At the PBEsol ΔSCF on r2SCAN+rVV10 geometries level, a surface Al atom (bonded to 6 Ru and 3 Al, and to Co of the adsorbate; level with the adsorbate-free surface's top heavy atom; one of 2 alike) beside intact adsorbed CoCp2 on bare, unpassivated (110) RuAl (coverage 1.00 × 10¹⁴ cm⁻²) (remark: its lab check passed, but had no case like this; partly dissociated, with a bond stretched by over 18%; at best metastable, as a reacted form is lower) shows a ΔEB(Al 2p3/2) relative to the substrate line of 0.46 eV.
According to PBEsol ΔSCF on r2SCAN+rVV10 geometries, a surface Al atom (bonded to 5 O; 1.4 Å below the adsorbate-free surface's top heavy atom) beside reacted Ta(NMe2)5 (split into C8H24N4Ta (on Al and O) and C2H6N (on Al)) on pristine (0001) facet of α-phase Al2O3 (coverage 0.73 × 10¹⁴ cm⁻²) (remark: its lab check passed, but had no case like this; other products may be lower) has a ΔEB(Al 2p3/2) relative to the substrate line of -0.07 eV.
According to r2SCAN ΔSCF on r2SCAN+rVV10 geometries, a surface Al atom (bonded to 3 N, and to C of the adsorbate; level with the adsorbate-free surface's top heavy atom; one of 2 alike) beside intact adsorbed RuCp2 on bare, unpassivated (10-10) AlN (coverage 1.08 × 10¹⁴ cm⁻²) (remark: its lab check passed, but had no case like this; partly dissociated, with a bond stretched by over 18%) has a ΔEB(Al 2p3/2) relative to the substrate line of 0.39 eV, an initial-state contribution to the Al 2p3/2 core-level shift relative to the substrate peak of 0.49 eV and a core-hole screening contribution to the Al 2p3/2 BE shift relative to the substrate signal of -0.10 eV.
At the PBEsol ΔSCF on r2SCAN+rVV10 geometries level, a surface Al atom (bonded to 6 Ni and 2 Al, and to N of the adsorbate; 0.4 Å above the adsorbate-free surface's top heavy atom; one of 2 alike) beside intact adsorbed Hf(NMe2)4 on bare, unpassivated (110) NiAl (coverage 1.08 × 10¹⁴ cm⁻²) (remark: its lab check passed, but had no case like this) shows a ΔEB(Al 2p3/2) relative to the substrate line of 0.20 eV.
According to PBEsol ΔSCF on r2SCAN+rVV10 geometries, an Al atom (in C4H10AlO; bonded to O and C, and to 2 Mo of the surface) of reacted AlMe2(OiPr) (split into C4H10AlO (on Mo) and CH3 (on Mo)) on bare Mo(110) (coverage 0.89 per nm²) (remark: not checked against measurements; other products may be lower) has a core-level Al 2p3/2 binding-energy shift (relative to Al bonded to O and 2 C in gaseous AlMe2(OiPr), after adding the adsorbate-free surface's work function) of -2.03 eV.